Simulation summary

According to RPBE, a single Ru adatom on Cu(100) with a quarter monolayer of S (remark: not checked against measurements; functionals disagree on its spin; the added element's arrangement is assumed) has an Ea for hopping along the fast-diffusion direction of 1.287 eV.